Computed values

| Compound | Space group | System | Functional | Remark | Result |
|---|---|---|---|---|---|
| monoclinic Sr4SeSI4 | C2/m | - | PBEsol+D3 | - | orientationally averaged effective hole mass (harmonic average) 0.711 m₀ |
| orthorhombic Y3Pt2Si3 (yttrium platinum silicide) | Cmcm | (110) facet, 7.8-Å-thick slab | optPBE-vdW | doubtful: it includes the strain energy of another functional's geometry | surface formation energy 1.8 J/m2 |
| orthorhombic BaSiO3 | - | Se replacing O (site 2 of 3), 1-in-24 replacement | HSE06 hybrid DFT | - | ΔE_sub 3.4 eV |
| intermetallic MgSc3In2 | - | film, in (10-10) orientation,, approx. thickness: 9 Å, orientation: {211} (parent cubic basis), substitution: Al for outermost In | DFT-LDA | - | theoretical VBM–CBM gap 0.0 eV |
| hexagonal NbWMo2Te8 (niobium tungsten molybdenum telluride) | P-6m2 | S replacing Te (site 1 of 4), 1-in-32 replacement | HSE06 hybrid DFT | doubtful: the cells may differ in a second way, such as a distortion that only some of them made, so their differences needn't come from the stated change | near-Fermi-level density of states (DOS, window half-width ≈ 0.4 eV) 0.246 states/eV per atom |
| orthorhombic intermetallic Hf3ZrNi4Au2 | Amm2 | - | PET-OMat-S (machine-learned potential) | - | formation energy from the elements -0.6 eV per atom |
| TaCo2Al | Fm-3m | (110) surface, 4.2 Å film | GGA-PBEsol | - | surface formation energy 2.4 J/m2 |
| BaAlGeF | P4/nmm | neutral Ba interstitial, 32-atom cell, from the pure elements | optB88-vdW | doubtful: it includes the strain energy of another functional's geometry | formation energy 3.4 eV |
| TlOCl | - | two-dimensional (2D) nanosheet | HSE06 hybrid DFT | - | cell length a 3.680 Å; unit cell dimension b 4.189 Å; vertical height h between the lowest and highest atoms 5.789 Å |
| tetragonal intermetallic Mg12PdIn3 | P4/mmm | Ca replacing Mg (site 1 of 5), doped with 8.33% calcium | DFT-LDA | - | near-Fermi-level density of states (DOS, window half-width ≈ 0.4 eV) 0.429 states/eV per atom |
| trigonal MgCd3S4 (magnesium cadmium sulfide) | P3m1 | Cu replacing Mg, 1-in-4 replacement | SevenNet-0 (machine-learned potential) | - | ΔE_sub 3.0 eV |
| hexagonal MgIn2As2 (magnesium indium arsenide) | P6_3/mmc | (11-20) facet, 8.1-Å-thick slab | r2SCAN meta-GGA | - | conduction band minimum below the vacuum level 4.1 eV |
| monoclinic TlSrO2Br (010) surface | P2_1/m | 6.5-Å-thick slab | HSE03 | - | theoretical minimum direct band gap 3.239 eV |
| orthorhombic Sr2MgSb2 (strontium magnesium antimonide) | Cmc2_1 | (100) facet, 4.7-Å-thick slab | HISS | - | theoretical VBM–CBM gap 1.1 eV |
| orthorhombic intermetallic La4GaSn3 | Pmm2 | Pb replacing Sn (site 2 of 3), 1-in-12 replacement | GGA-PBEsol | - | near-Fermi-level density of states (DOS, window half-width ≈ 0.4 eV) 0.863 states/eV per atom |
| tetragonal Ca4GeS5 | I4 | - | r2SCAN meta-GGA | - | average volume per atom 23 A^3/atom |
| monoclinic TaNi2S3 (tantalum nickel sulfide) | P2_1/m | two-dimensional (2D) nanosheet, 1 monolayer | PET-OMat-S (machine-learned potential) | doubtful: it includes the strain energy of another functional's geometry | formation energy from the elements -0.6 eV per atom |
| tetragonal intermetallic Ti3Pd2 (101) surface | P4/mmm | 11.2-Å-thick slab | r2SCAN meta-GGA | doubtful | net magnetization 0.3 μB per atom |
| tetragonal CaLaSe2 (calcium lanthanum selenide) | I4_1/amd | neutral vacancy on the Se sublattice, 32-atom simulation cell, with respect to the elemental phases | HSE06 hybrid DFT | doubtful: it includes the strain energy of another functional's geometry | formation energy 4.9 eV |
| orthorhombic AgSnInSe3 (silver tin indium selenide) | Cmcm | - | PET-MAD-S 1.6+D3(BJ) (machine-learned potential) | without LO-TO splitting | top zone-centre optical mode 212 cm^-1 |
| tetragonal HfSb2 (hafnium antimonide) | I4/mcm | (101) facet, 6.8-Å-thick slab | HSE06 hybrid DFT | - | theoretical VBM–CBM gap 0.0 eV |
| K3Na2I5 | Immm | (100) surface, 9.5 Å film | HSE06 hybrid DFT | - | surface formation energy 0.2 J/m2 |
| tetragonal Hf7TiC8 (hafnium titanium carbide) | P4/mmm | - | PBEsol+DMFT | - | largest local d moment surviving at long times in the paramagnet 0.044 μ_B; largest instantaneous d-electron local moment 1.478 μ_B |
| orthorhombic BaMg2AuSi (barium magnesium gold silicide) | Fmm2 | - | optB86b-vdW | - | theoretical VBM–CBM gap 0.0 eV |
| hexagonal Sc2TeS (11-20) surface | P6_3/mmc | 5.7-Å-thick slab | GGA-PBEsol | - | near-Fermi-level density of states (DOS, window half-width ≈ 0.4 eV) 0.568 states/eV per atom |
| Co2P2O7 | P21/c | neutral O vacancy (site 4 of 4), 44-atom cell | HSE06 hybrid DFT | not the ground state | theoretical largest energy gap near the Fermi level 3.964 eV; theoretical energy gap between occupied and unoccupied states 3.964 eV; M_tot per cell 24 μ_B; maximum local spin moment 2.723 μ_B |
| tetragonal intermetallic TiCo2Al3 | P4/mmm | neutral antisite Ti on the Al sublattice (8-fold site), periodic cell with 24 atoms | HSE06 hybrid DFT | - | near-Fermi-level density of states (DOS, window half-width ≈ 0.4 eV) 0.368 states/eV per atom |
| hexagonal Ca2AgAuAs2 (calcium silver gold arsenide) | P-6m2 | (11-20) facet, 8.8-Å-thick slab | HSE12s | doubtful: this k-mesh is coarse for a metal | conduction band minimum below the vacuum level 3.3 eV |
| PbSnS2 | P4/mmm | - | SevenNet-0 (machine-learned potential) | - | average volume per atom 26 A^3/atom |
| monoclinic intermetallic Au3Sn2Bi2 (110) surface | C2/m | 8.1-Å-thick slab | r²SCAN+SOC | doubtful | near-Fermi-level density of states (DOS, window half-width ≈ 0.2 eV) 0.425 states/eV per atom |
| tetragonal Fe2Nd2O3Se2 (100) surface | I4/mmm | 3.9-Å-thick slab | GGA-PBEsol | - | near-Fermi-level density of states (DOS, window half-width ≈ 0.2 eV) 0.834 states/eV per atom; DOS spin polarization near EF 54.06 %; maximum local spin moment 2.961 μ_B |
| beta-B3Si | - | Cr replacing B (site 2 of 4), 1-in-24 replacement | HSE06 hybrid DFT | doubtful: it includes the strain energy of another functional's geometry | ΔE_sub 4.1 eV |